Formula & System & Theory & Remark & Result \\
\hline
gaseous GaH2(NMe2) & name: (dimethylamido)dihydridogallium & G0W0@ωB97X-D3(BJ)//ωB97X-D3(BJ) & - & binding energy of occupied level 1, counted from the highest, with levels of like energy grouped 8.6 eV \\
gaseous AsClBr2 & name: dibromochloroarsine & G0W0@ωB97X-D3(BJ)//ωB97X-D3(BJ) & - & binding energy of occupied level 1, counted from the highest, with levels of like energy grouped 10.3 eV; binding energy of occupied level 2, counted from the highest, with levels of like energy grouped 10.7 eV; binding energy of occupied level 3, counted from the highest, with levels of like energy grouped 11.1 eV; binding energy of occupied level 4, counted from the highest, with levels of like energy grouped 11.9 eV; binding energy of occupied level 5, counted from the highest, with levels of like energy grouped 12.2 eV; binding energy of occupied level 6, counted from the highest, with levels of like energy grouped 13.4 eV \\
gaseous BHF2 & name: difluoroborane & G0W0@ωB97X-D3(BJ)//ωB97X-D3(BJ) & - & binding energy of occupied level 1, counted from the highest, with levels of like energy grouped 14.5 eV; binding energy of occupied level 2, counted from the highest, with levels of like energy grouped 16.2 eV; binding energy of occupied level 3, counted from the highest, with levels of like energy grouped 17.8 eV; binding energy of occupied level 4, counted from the highest, with levels of like energy grouped 18.5 eV; binding energy of occupied level 5, counted from the highest, with levels of like energy grouped 19.1 eV \\
gaseous SiFCl & name: chlorofluorosilylene & G0W0@ωB97X-D3(BJ)//ωB97X-D3(BJ) & - & binding energy of occupied level 1, counted from the highest, with levels of like energy grouped 10.6 eV; binding energy of occupied level 2, counted from the highest, with levels of like energy grouped 12.5 eV; binding energy of occupied level 3, counted from the highest, with levels of like energy grouped 12.7 eV; binding energy of occupied level 4, counted from the highest, with levels of like energy grouped 15.3 eV; binding energy of occupied level 5, counted from the highest, with levels of like energy grouped 16.4 eV; binding energy of occupied level 6, counted from the highest, with levels of like energy grouped 18.9 eV \\
gaseous GeH2(NMe3) & name: dihydrido(trimethylamine)germanium & G0W0@ωB97X-D3(BJ)//ωB97X-D3(BJ) & - & binding energy of occupied level 1, counted from the highest, with levels of like energy grouped 7.6 eV; binding energy of occupied level 2, counted from the highest, with levels of like energy grouped 10.2 eV; binding energy of occupied level 3, counted from the highest, with levels of like energy grouped 10.9 eV; binding energy of occupied level 4, counted from the highest, with levels of like energy grouped 13.8 eV; binding energy of occupied level 5, counted from the highest, with levels of like energy grouped 14.1 eV; binding energy of occupied level 6, counted from the highest, with levels of like energy grouped 15.0 eV \\
gaseous Br2 & name: bromine & G0W0@ωB97X-D3(BJ)//ωB97X-D3(BJ) & - & binding energy of occupied level 1, counted from the highest, with levels of like energy grouped 10.6 eV; binding energy of occupied level 2, counted from the highest, with levels of like energy grouped 12.9 eV; binding energy of occupied level 3, counted from the highest, with levels of like energy grouped 14.4 eV \\
gaseous TiF2 & name: titanium difluoride & G0W0@ωB97X-D3(BJ)//ωB97X-D3(BJ) & not checked against measurements & binding energy of occupied level 1, counted from the highest, with levels of like energy grouped 7.9 eV; binding energy of occupied level 2, counted from the highest, with levels of like energy grouped 9.4 eV; binding energy of occupied level 3, counted from the highest, with levels of like energy grouped 14.3 eV; binding energy of occupied level 4, counted from the highest, with levels of like energy grouped 14.7 eV; binding energy of occupied level 5, counted from the highest, with levels of like energy grouped 15.6 eV; binding energy of occupied level 6, counted from the highest, with levels of like energy grouped 35.2 eV \\
gaseous AlMe(NMe2)2 & name: bis(dimethylamido)(methyl)aluminium & G0W0@ωB97X-D3(BJ)//ωB97X-D3(BJ) & - & binding energy of occupied level 1, counted from the highest, with levels of like energy grouped 8.1 eV \\
gaseous Ga(CF3) & name: (trifluoromethyl)gallium & G0W0@ωB97X-D3(BJ)//ωB97X-D3(BJ) & - & binding energy of occupied level 1, counted from the highest, with levels of like energy grouped 9.2 eV \\
gaseous InH2F & name: fluorodihydridoindium & G0W0@ωB97X-D3(BJ)//ωB97X-D3(BJ) & - & binding energy of occupied level 1, counted from the highest, with levels of like energy grouped 11.5 eV \\
gaseous GaMe2(NC4H8) & name: dimethyl(pyrrolidino)gallium & G0W0@ωB97X-D3(BJ)//ωB97X-D3(BJ) & - & binding energy of occupied level 1, counted from the highest, with levels of like energy grouped 8.1 eV \\
gaseous TaO2I & name: iododioxotantalum & G0W0@ωB97X-D3(BJ)//ωB97X-D3(BJ) & not checked against measurements & binding energy of occupied level 1, counted from the highest, with levels of like energy grouped 10.3 eV; binding energy of occupied level 2, counted from the highest, with levels of like energy grouped 10.5 eV; binding energy of occupied level 3, counted from the highest, with levels of like energy grouped 10.9 eV; binding energy of occupied level 4, counted from the highest, with levels of like energy grouped 11.6 eV; binding energy of occupied level 5, counted from the highest, with levels of like energy grouped 12.2 eV; binding energy of occupied level 6, counted from the highest, with levels of like energy grouped 12.6 eV \\
gaseous PO2(OH) & name: hydroxodioxophosphorus & G0W0@ωB97X-D3(BJ)//ωB97X-D3(BJ) & - & binding energy of occupied level 1, counted from the highest, with levels of like energy grouped 12.6 eV; binding energy of occupied level 2, counted from the highest, with levels of like energy grouped 13.1 eV; binding energy of occupied level 3, counted from the highest, with levels of like energy grouped 13.8 eV; binding energy of occupied level 4, counted from the highest, with levels of like energy grouped 14.1 eV; binding energy of occupied level 5, counted from the highest, with levels of like energy grouped 15.1 eV; binding energy of occupied level 6, counted from the highest, with levels of like energy grouped 16.5 eV \\
gaseous Mn2(CO)10 & name: dimanganese decacarbonyl & G0W0@ωB97X-D3(BJ)//ωB97X-D3(BJ) & not checked against measurements & binding energy of occupied level 1, counted from the highest, with levels of like energy grouped 7.9 eV; binding energy of occupied level 2, counted from the highest, with levels of like energy grouped 8.3 eV; binding energy of occupied level 3, counted from the highest, with levels of like energy grouped 9.1 eV; binding energy of occupied level 4, counted from the highest, with levels of like energy grouped 14.0 eV; binding energy of occupied level 5, counted from the highest, with levels of like energy grouped 14.6 eV; binding energy of occupied level 6, counted from the highest, with levels of like energy grouped 14.8 eV \\
gaseous HfCl3(OH) & name: trichloro(hydroxo)hafnium & G0W0@ωB97X-D3(BJ)//ωB97X-D3(BJ) & not checked against measurements & binding energy of occupied level 1, counted from the highest, with levels of like energy grouped 11.8 eV; binding energy of occupied level 2, counted from the highest, with levels of like energy grouped 12.0 eV; binding energy of occupied level 3, counted from the highest, with levels of like energy grouped 12.5 eV; binding energy of occupied level 4, counted from the highest, with levels of like energy grouped 12.6 eV; binding energy of occupied level 5, counted from the highest, with levels of like energy grouped 13.1 eV; binding energy of occupied level 6, counted from the highest, with levels of like energy grouped 13.7 eV \\
gaseous Co(NH2)(cod) & name: amido(1,5-cyclooctadiene)cobalt & G0W0@ωB97X-D3(BJ)//ωB97X-D3(BJ) & not checked against measurements & binding energy of occupied level 1, counted from the highest, with levels of like energy grouped 6.8 eV; binding energy of occupied level 2, counted from the highest, with levels of like energy grouped 7.0 eV; binding energy of occupied level 3, counted from the highest, with levels of like energy grouped 7.2 eV; binding energy of occupied level 4, counted from the highest, with levels of like energy grouped 7.3 eV; binding energy of occupied level 5, counted from the highest, with levels of like energy grouped 7.7 eV; binding energy of occupied level 6, counted from the highest, with levels of like energy grouped 8.0 eV \\
gaseous SiCl3(OPh) & name: trichloro(phenoxy)silane & G0W0@ωB97X-D3(BJ)//ωB97X-D3(BJ) & - & binding energy of occupied level 1, counted from the highest, with levels of like energy grouped 9.2 eV; binding energy of occupied level 2, counted from the highest, with levels of like energy grouped 9.6 eV; binding energy of occupied level 3, counted from the highest, with levels of like energy grouped 11.7 eV; binding energy of occupied level 4, counted from the highest, with levels of like energy grouped 11.9 eV; binding energy of occupied level 5, counted from the highest, with levels of like energy grouped 12.2 eV; binding energy of occupied level 6, counted from the highest, with levels of like energy grouped 12.5 eV \\
gaseous Ru(EtCp)(dmpd) & name: (2,4-dimethylpentadienyl)(ethylcyclopentadienyl)ruthenium (DER) & G0W0@ωB97X-D3(BJ)//ωB97X-D3(BJ) & not checked against measurements & binding energy of occupied level 1, counted from the highest, with levels of like energy grouped 7.2 eV; binding energy of occupied level 2, counted from the highest, with levels of like energy grouped 7.2 eV; binding energy of occupied level 3, counted from the highest, with levels of like energy grouped 8.0 eV; binding energy of occupied level 4, counted from the highest, with levels of like energy grouped 8.1 eV; binding energy of occupied level 5, counted from the highest, with levels of like energy grouped 8.3 eV; binding energy of occupied level 6, counted from the highest, with levels of like energy grouped 9.6 eV \\
gaseous W(C6H6) & name: (benzene)tungsten & G0W0@ωB97X-D3(BJ)//ωB97X-D3(BJ) & not checked against measurements; a ground state's spin is unsure & binding energy of occupied level 1, counted from the highest, with levels of like energy grouped 6.1 eV; binding energy of occupied level 2, counted from the highest, with levels of like energy grouped 6.9 eV; binding energy of occupied level 3, counted from the highest, with levels of like energy grouped 7.5 eV; binding energy of occupied level 4, counted from the highest, with levels of like energy grouped 7.6 eV; binding energy of occupied level 5, counted from the highest, with levels of like energy grouped 10.9 eV; binding energy of occupied level 6, counted from the highest, with levels of like energy grouped 12.7 eV \\
gaseous CF3O & name: trifluoromethoxy radical & G0W0@ωB97X-D3(BJ)//ωB97X-D3(BJ) & not checked against measurements & binding energy of occupied level 1, counted from the highest, with levels of like energy grouped 14.0 eV; binding energy of occupied level 2, counted from the highest, with levels of like energy grouped 14.8 eV; binding energy of occupied level 3, counted from the highest, with levels of like energy grouped 16.1 eV; binding energy of occupied level 4, counted from the highest, with levels of like energy grouped 16.2 eV; binding energy of occupied level 5, counted from the highest, with levels of like energy grouped 16.9 eV; binding energy of occupied level 6, counted from the highest, with levels of like energy grouped 17.3 eV \\
gaseous COCl2 & name: carbonyl chloride & G0W0@ωB97X-D3(BJ)//ωB97X-D3(BJ) & - & binding energy of occupied level 1, counted from the highest, with levels of like energy grouped 12.0 eV; binding energy of occupied level 2, counted from the highest, with levels of like energy grouped 12.6 eV; binding energy of occupied level 3, counted from the highest, with levels of like energy grouped 12.9 eV; binding energy of occupied level 4, counted from the highest, with levels of like energy grouped 12.9 eV; binding energy of occupied level 5, counted from the highest, with levels of like energy grouped 13.6 eV; binding energy of occupied level 6, counted from the highest, with levels of like energy grouped 16.6 eV \\
gaseous nPrNH2 & name: propylamine & G0W0@ωB97X-D3(BJ)//ωB97X-D3(BJ) & - & binding energy of occupied level 1, counted from the highest, with levels of like energy grouped 9.5 eV; binding energy of occupied level 2, counted from the highest, with levels of like energy grouped 12.2 eV; binding energy of occupied level 3, counted from the highest, with levels of like energy grouped 12.6 eV; binding energy of occupied level 4, counted from the highest, with levels of like energy grouped 13.3 eV; binding energy of occupied level 5, counted from the highest, with levels of like energy grouped 13.4 eV; binding energy of occupied level 6, counted from the highest, with levels of like energy grouped 14.3 eV \\
gaseous NbCl5(NMe3) & name: pentachloro(trimethylamine)niobium & G0W0@ωB97X-D3(BJ)//ωB97X-D3(BJ) & not checked against measurements & binding energy of occupied level 1, counted from the highest, with levels of like energy grouped 10.5 eV; binding energy of occupied level 2, counted from the highest, with levels of like energy grouped 10.9 eV; binding energy of occupied level 3, counted from the highest, with levels of like energy grouped 11.1 eV; binding energy of occupied level 4, counted from the highest, with levels of like energy grouped 12.0 eV; binding energy of occupied level 5, counted from the highest, with levels of like energy grouped 12.4 eV; binding energy of occupied level 6, counted from the highest, with levels of like energy grouped 13.1 eV \\
gaseous GaCl3(NCMe) & name: (acetonitrile)trichlorogallium & G0W0@ωB97X-D3(BJ)//ωB97X-D3(BJ) & - & binding energy of occupied level 1, counted from the highest, with levels of like energy grouped 10.9 eV \\
gaseous GaMe2(GeH3) & name: (germyl)dimethylgallium & G0W0@ωB97X-D3(BJ)//ωB97X-D3(BJ) & - & binding energy of occupied level 1, counted from the highest, with levels of like energy grouped 9.2 eV \\
gaseous Al(nBu)Cl2 & name: butyldichloroaluminium & G0W0@ωB97X-D3(BJ)//ωB97X-D3(BJ) & - & binding energy of occupied level 1, counted from the highest, with levels of like energy grouped 10.5 eV \\
gaseous Pt(CO)3(NH3) & name: amminetricarbonylplatinum & G0W0@ωB97X-D3(BJ)//ωB97X-D3(BJ) & not checked against measurements & binding energy of occupied level 1, counted from the highest, with levels of like energy grouped 8.4 eV; binding energy of occupied level 2, counted from the highest, with levels of like energy grouped 10.1 eV; binding energy of occupied level 3, counted from the highest, with levels of like energy grouped 12.7 eV; binding energy of occupied level 4, counted from the highest, with levels of like energy grouped 15.5 eV; binding energy of occupied level 5, counted from the highest, with levels of like energy grouped 15.8 eV; binding energy of occupied level 6, counted from the highest, with levels of like energy grouped 16.5 eV \\
gaseous YH2(NH2) & name: amidodihydridoyttrium & G0W0@ωB97X-D3(BJ)//ωB97X-D3(BJ) & not checked against measurements & binding energy of occupied level 1, counted from the highest, with levels of like energy grouped 9.1 eV; binding energy of occupied level 2, counted from the highest, with levels of like energy grouped 9.8 eV; binding energy of occupied level 3, counted from the highest, with levels of like energy grouped 9.8 eV; binding energy of occupied level 4, counted from the highest, with levels of like energy grouped 12.6 eV; binding energy of occupied level 5, counted from the highest, with levels of like energy grouped 15.9 eV; binding energy of occupied level 6, counted from the highest, with levels of like energy grouped 25.5 eV \\
gaseous Cu(acac)(CO) & name: (acetylacetonato)(carbonyl)copper & G0W0@ωB97X-D3(BJ)//ωB97X-D3(BJ) & not checked against measurements & binding energy of occupied level 1, counted from the highest, with levels of like energy grouped 8.4 eV; binding energy of occupied level 2, counted from the highest, with levels of like energy grouped 8.5 eV; binding energy of occupied level 3, counted from the highest, with levels of like energy grouped 9.6 eV; binding energy of occupied level 4, counted from the highest, with levels of like energy grouped 10.1 eV; binding energy of occupied level 5, counted from the highest, with levels of like energy grouped 10.2 eV; binding energy of occupied level 6, counted from the highest, with levels of like energy grouped 10.4 eV \\
gaseous WSCl & name: chlorosulfidotungsten & G0W0@ωB97X-D3(BJ)//ωB97X-D3(BJ) & not checked against measurements & binding energy of occupied level 1, counted from the highest, with levels of like energy grouped 9.1 eV; binding energy of occupied level 2, counted from the highest, with levels of like energy grouped 9.2 eV; binding energy of occupied level 3, counted from the highest, with levels of like energy grouped 9.6 eV; binding energy of occupied level 4, counted from the highest, with levels of like energy grouped 10.6 eV; binding energy of occupied level 5, counted from the highest, with levels of like energy grouped 10.8 eV; binding energy of occupied level 6, counted from the highest, with levels of like energy grouped 11.2 eV \\
gaseous Hf(NEtMe)3 & name: tris(ethylmethylamido)hafnium & G0W0@ωB97X-D3(BJ)//ωB97X-D3(BJ) & not checked against measurements & binding energy of occupied level 1, counted from the highest, with levels of like energy grouped 5.4 eV; binding energy of occupied level 2, counted from the highest, with levels of like energy grouped 7.9 eV; binding energy of occupied level 3, counted from the highest, with levels of like energy grouped 8.3 eV; binding energy of occupied level 4, counted from the highest, with levels of like energy grouped 10.8 eV; binding energy of occupied level 5, counted from the highest, with levels of like energy grouped 11.2 eV; binding energy of occupied level 6, counted from the highest, with levels of like energy grouped 12.4 eV \\
gaseous borazine & - & G0W0@ωB97X-D3(BJ)//ωB97X-D3(BJ) & - & binding energy of occupied level 1, counted from the highest, with levels of like energy grouped 10.5 eV; binding energy of occupied level 2, counted from the highest, with levels of like energy grouped 12.1 eV; binding energy of occupied level 3, counted from the highest, with levels of like energy grouped 13.0 eV; binding energy of occupied level 4, counted from the highest, with levels of like energy grouped 14.2 eV; binding energy of occupied level 5, counted from the highest, with levels of like energy grouped 15.2 eV; binding energy of occupied level 6, counted from the highest, with levels of like energy grouped 18.0 eV \\